{"compound": "an extra Sc atom in amorphous Al2O3", "system": "charge +2, mean over cells' lowest sites", "method": "DFT-r2SCAN", "remark": "this method missed its lab check; a learned potential made the glass; an electronic state is unsure; charge or spin leaves the guest in some cells", "distance from Sc to its nearest atom [Å]": 2.02}
{"compound": "AlAs", "space_group": "F-43m, no. 216", "system": "Sc_Al at the (110) APB, after shear displacement parallel to the boundary plane, starting from the ideal structure, defect charge q = 0", "method": "DFT-r2SCAN", "distance from Sc to its nearest atom (on the site nearest the fault plane) [Å]": 2.586, "distance from Sc to its nearest atom (far from the fault) [Å]": 2.593, "relaxation volume (far from the fault) [Å³]": 10.7}